Computed values

crystal & space group & system & theory & remark & result \\
\hline
Sr0.375Ca0.625SnO3 & Pnma & random substitutional alloy & DFT-r2SCAN & - & heat of mixing 10.4 meV per atom; alloy interaction parameter 0.222 eV per shared site; volumetric mass density 5.86 g/cm^3; deviation from Vegard's law, (V − V_Vegard)/V_Vegard 0.2 % \\
Nb1.5Cr0.5B3 & Cmcm & random substitutional alloy & DFT-r2SCAN & - & heat of mixing 41.5 meV per atom; alloy interaction parameter 0.554 eV per shared site; volumetric mass density 6.76 g/cm^3; deviation from Vegard's law, (V − V_Vegard)/V_Vegard 2.0 % \\
Fe0.75Ni0.25CO3 & R-3c & random substitutional alloy & r2SCAN+U & - & heat of mixing 1.6 meV per atom; alloy interaction parameter 0.043 eV per shared site; net spin magnetization 0.00 μB per atom; volumetric mass density 4.04 g/cm^3; deviation from Vegard's law, (V − V_Vegard)/V_Vegard 0.0 % \\
Zr2.875Rh0.125N4 & Pnma & random alloy & DFT-r2SCAN & - & heat of mixing 16.0 meV per atom; alloy interaction parameter 0.933 eV per shared site; net spin magnetization 0.00 μB per atom; volumetric mass density 6.38 g/cm^3; deviation from Vegard's law, (V − V_Vegard)/V_Vegard -0.2 % \\
Pd0.125Cd0.875Se & P6_3mc & random substitutional alloy & r2SCAN+rVV10 & The cell didn't keep the structure that is given, since its atoms moved up to 1.1 Å from their sites and it was strained by 9%, so its values are those of a distorted form & heat of mixing 48.8 meV per atom; alloy interaction parameter 0.892 eV per shared site; volumetric mass density 5.91 g/cm^3; deviation from Vegard's law, (V − V_Vegard)/V_Vegard -1.5 % \\
CdSiP0.214As1.786 & I-42d & random substitutional alloy & DFT-r2SCAN & - & heat of mixing 2.0 meV per atom; alloy interaction parameter 0.041 eV per shared site; volumetric mass density 4.93 g/cm^3; deviation from Vegard's law, (V − V_Vegard)/V_Vegard 0.0 % \\
Ti2InN0.25C0.75 & P6_3/mmc & random substitutional alloy & DFT-r2SCAN & - & heat of mixing -13.1 meV per atom; alloy interaction parameter -0.281 eV per shared site; volumetric mass density 6.25 g/cm^3; deviation from Vegard's law, (V − V_Vegard)/V_Vegard 0.0 % \\
V0.5Ti1.5GeC & P6_3/mmc & random substitutional alloy & DFT-r2SCAN & - & heat of mixing 7.1 meV per atom; alloy interaction parameter 0.076 eV per shared site; volumetric mass density 5.88 g/cm^3; deviation from Vegard's law, (V − V_Vegard)/V_Vegard -0.4 % \\